Simulation summary

| Formula | Space group | Functional | Result |
|---|---|---|---|
| Sc-Ag-Zn compound Sc2AgZn3 | Pmm2, no. 25 | r2SCAN | mean net atomic charge of Sc from Bader analysis 1.54 e; mean net atomic charge of Ag from Bader analysis -1.06 e; mean net atomic charge of Zn from Bader analysis -0.67 e |
| spinel MnO2 | - | r²SCAN+U | mean net atomic charge of Mn from Bader analysis 1.99 e; mean net atomic charge of O from Bader analysis -0.99 e |
| scandium bismuth telluride Sc4Bi3Te | Cmmm, no. 65 | r²SCAN+rVV10 | mean net atomic charge of Sc from Bader analysis 1.55 e; mean net atomic charge of Bi from Bader analysis -1.59 e; mean net atomic charge of Te from Bader analysis -1.42 e |
| Y-Au-Al compound Y2Au3Al5 | Ibam, no. 72 | r2SCAN | mean net atomic charge of Y from Bader analysis 1.72 e; mean net atomic charge of Au from Bader analysis -3.00 e; mean net atomic charge of Al from Bader analysis 1.12 e |
| Cr-Pd-Cu compound Cr2Pd9Cu | P4/mmm, no. 123 | r2SCAN | mean net atomic charge of Cr from Bader analysis 1.03 e; mean net atomic charge of Pd from Bader analysis -0.26 e; mean net atomic charge of Cu from Bader analysis 0.30 e |
| potassium palladium neptunium telluride KPdNpTe3 | P2_1/m, no. 11 | r²SCAN+rVV10 | mean net atomic charge of K from Bader analysis 0.80 e; mean net atomic charge of Pd from Bader analysis -0.22 e; mean net atomic charge of Np from Bader analysis 1.63 e; mean net atomic charge of Te from Bader analysis -0.74 e |
| calcium gold germanide Ca4Au2Ge | R-3m, no. 166 | r2SCAN | mean net atomic charge of Ca from Bader analysis 1.34 e; mean net atomic charge of Au from Bader analysis -1.86 e; mean net atomic charge of Ge from Bader analysis -1.64 e |
| CoNi2Sb6 | P-31m | r2SCAN | mean net atomic charge of Co from Bader analysis -0.21 e; mean net atomic charge of Ni from Bader analysis -0.36 e; mean net atomic charge of Sb from Bader analysis 0.15 e |
| silver gold fluoride Ag2AuF | P4/mmm, no. 123 | r2SCAN | mean net atomic charge of Ag from Bader analysis 0.46 e; mean net atomic charge of Au from Bader analysis -0.17 e; mean net atomic charge of F from Bader analysis -0.75 e |
| Sr2GeS4 | P2_1/m, no. 11 | r²SCAN+rVV10 | mean net atomic charge of Sr from Bader analysis 1.57 e; mean net atomic charge of Ge from Bader analysis 1.41 e; mean net atomic charge of S from Bader analysis -1.14 e |
| C14H16CuN2O6 | P-1 | r²SCAN+rVV10 | mean net atomic charge of N from Bader analysis -1.33 e; mean net atomic charge of H from Bader analysis 0.15 e; mean net atomic charge of Cu from Bader analysis 1.16 e; mean net atomic charge of C from Bader analysis 0.46 e; mean net atomic charge of O from Bader analysis -1.24 e |
| Y-Pd-Zn compound Y2PdZn5 | Cmcm, no. 63 | r2SCAN | mean net atomic charge of Y from Bader analysis 1.70 e; mean net atomic charge of Pd from Bader analysis -1.43 e; mean net atomic charge of Zn from Bader analysis -0.40 e |
| ZnRb2PH | P2_1/m, no. 11 | r²SCAN+rVV10 | mean net atomic charge of Rb from Bader analysis 0.75 e; mean net atomic charge of Zn from Bader analysis 0.43 e; mean net atomic charge of P from Bader analysis -1.36 e; mean net atomic charge of H from Bader analysis -0.58 e |
| Ca-Hf-Zn compound CaHfZn | P4/nmm, no. 129 | r2SCAN | mean net atomic charge of Ca from Bader analysis 1.12 e; mean net atomic charge of Hf from Bader analysis 0.71 e; mean net atomic charge of Zn from Bader analysis -1.80 e |
| V2Rh3Pt3 | P-6m2 | r2SCAN | mean net atomic charge of V from Bader analysis 1.36 e; mean net atomic charge of Rh from Bader analysis -0.30 e; mean net atomic charge of Pt from Bader analysis -0.61 e |
| bismuth palladium oxide BiPd2O4 | I4_1/a, no. 88 | r2SCAN | mean net atomic charge of Bi from Bader analysis 2.07 e; mean net atomic charge of Pd from Bader analysis 0.99 e; mean net atomic charge of O from Bader analysis -1.01 e |
| Sr-Pd-Pt-Zn compound Sr2PdPt3Zn4 | P-4m2, no. 115 | r2SCAN | mean net atomic charge of Sr from Bader analysis 1.44 e; mean net atomic charge of Pd from Bader analysis -0.52 e; mean net atomic charge of Pt from Bader analysis -1.21 e; mean net atomic charge of Zn from Bader analysis 0.32 e |
| ScRu2Ge2 | I4/mmm | r2SCAN | mean net atomic charge of Sc from Bader analysis 1.68 e; mean net atomic charge of Ru from Bader analysis -0.69 e; mean net atomic charge of Ge from Bader analysis -0.15 e |
| RuIr2Zn | P4/mmm | r2SCAN | mean net atomic charge of Ru from Bader analysis 0.35 e; mean net atomic charge of Ir from Bader analysis -0.43 e; mean net atomic charge of Zn from Bader analysis 0.52 e |
| Mo-Ir compound MoIr3 | Pmmn, no. 59 | r2SCAN | mean net atomic charge of Mo from Bader analysis 1.19 e; mean net atomic charge of Ir from Bader analysis -0.40 e |
| Sc2NiPtBi2 | Pm | r2SCAN | mean net atomic charge of Sc from Bader analysis 1.58 e; mean net atomic charge of Ni from Bader analysis -0.85 e; mean net atomic charge of Pt from Bader analysis -1.58 e; mean net atomic charge of Bi from Bader analysis -0.36 e |
| Au-Zn-In compound Au4Zn3In | Pmma, no. 51 | r2SCAN | mean net atomic charge of Au from Bader analysis -0.64 e; mean net atomic charge of Zn from Bader analysis 0.60 e; mean net atomic charge of In from Bader analysis 0.78 e |
| Ca6IrZn | Amm2 | r2SCAN | mean net atomic charge of Ca from Bader analysis 1.02 e; mean net atomic charge of Ir from Bader analysis -3.27 e; mean net atomic charge of Zn from Bader analysis -2.83 e |
| silver lead indium fluoride AgPbInF6 | P4_2nm, no. 102 | r2SCAN | mean net atomic charge of Ag from Bader analysis 0.81 e; mean net atomic charge of Pb from Bader analysis 1.65 e; mean net atomic charge of In from Bader analysis 2.19 e; mean net atomic charge of F from Bader analysis -0.77 e |
| Ti-Fe-Ir compound TiFe2Ir | P4/mmm, no. 123 | r2SCAN | mean net atomic charge of Ti from Bader analysis 1.45 e; mean net atomic charge of Fe from Bader analysis 0.08 e; mean net atomic charge of Ir from Bader analysis -1.60 e |
| La-Pd-Cu compound La2Pd2Cu | C2/m, no. 12 | r2SCAN | mean net atomic charge of La from Bader analysis 1.45 e; mean net atomic charge of Pd from Bader analysis -1.21 e; mean net atomic charge of Cu from Bader analysis -0.48 e |
| potassium mercury tin iodide K2HgSnI6 | R3, no. 146 | r²SCAN+rVV10 | mean net atomic charge of K from Bader analysis 0.84 e; mean net atomic charge of Hg from Bader analysis 0.46 e; mean net atomic charge of Sn from Bader analysis 0.95 e; mean net atomic charge of I from Bader analysis -0.52 e |
| C8H12MnN2O4S | Pmc2_1, no. 26 | r²SCAN+rVV10 | mean net atomic charge of N from Bader analysis -1.17 e; mean net atomic charge of H from Bader analysis 0.17 e; mean net atomic charge of Mn from Bader analysis 1.54 e; mean net atomic charge of C from Bader analysis 0.05 e; mean net atomic charge of O from Bader analysis -1.43 e; mean net atomic charge of S from Bader analysis 4.05 e |
| Ba-Pt-Ag compound Ba12Pt2Ag5 | C2/m, no. 12 | r2SCAN | mean net atomic charge of Ba from Bader analysis 0.99 e; mean net atomic charge of Pt from Bader analysis -1.85 e; mean net atomic charge of Ag from Bader analysis -1.64 e |
| potassium yttrium protactinium sulfide K4Y3PaS8 | R-3m, no. 166 | r²SCAN+rVV10 | mean net atomic charge of K from Bader analysis 0.80 e; mean net atomic charge of Y from Bader analysis 1.99 e; mean net atomic charge of Pa from Bader analysis 2.13 e; mean net atomic charge of S from Bader analysis -1.41 e |
| NaLi8NSe3 | Pm-3m | r2SCAN | mean net atomic charge of Na from Bader analysis 0.81 e; mean net atomic charge of Li from Bader analysis 0.87 e; mean net atomic charge of N from Bader analysis -2.51 e; mean net atomic charge of Se from Bader analysis -1.75 e |
| TiFeIr6 | P4/mmm | r2SCAN | mean net atomic charge of Ti from Bader analysis 1.64 e; mean net atomic charge of Fe from Bader analysis 0.92 e; mean net atomic charge of Ir from Bader analysis -0.43 e |